Simulation summary

## substrate-free ZrO₂ film with a thickness of 12 cation layers, cut parallel to the (001) plane of the polar Pca21 crystal, polar axis c, with 1 × (F⁻ added on the positive face and O replaced by F on the negative face) per 27 Å² cell
LDA on r²SCAN+rVV10 geometries results
remark: not checked against measurements
surface energy (mean of both faces, relative to the crystal and free HF and H2O at 0 K): 1.1 J/m²
formation energy relative to bulk monoclinic P21/c and gas-phase HF and H₂O at 0 K: 194.6 meV per cation
energy of the parent bulk crystal relative to the bulk monoclinic (P21/c) phase: 40.1 meV per cation
difference in vacuum energy level, positively poled face minus negatively poled face: -0.68 eV

## a free-standing (001) film of 2 cation layers cut from monoclinic (P21/c) HfO2, bare
LDA on r²SCAN+rVV10 geometries results
remark: not checked against measurements; it may have no barrier to the lower form; only metastable
surface energy (mean of both faces): 2.2 J/m²
energy above the bulk monoclinic (P21/c) polymorph: 1783.8 meV per cation
absolute electrostatic potential energy difference between the vacuum regions on either side of the slab: 0.05 eV

## vacuum-separated Hf₀.₅Zr₀.₅O₂ (110) slab containing 8 cation layers and constructed from the monoclinic structure (space group P21/c), Hf and Zr in alternate planes, in-plane lattice relaxed, with areas as cut, bare
r²SCAN+rVV10 results
remark: not checked against measurements
surface energy (mean of both faces): 1.8 J/m²
energy above the bulk monoclinic (P21/c) polymorph: 526.6 meV per cation
energy of the parent bulk crystal relative to the bulk monoclinic (P21/c) phase: 0.4 meV per cation
absolute electrostatic potential energy difference between the vacuum regions on either side of the slab: 0.02 eV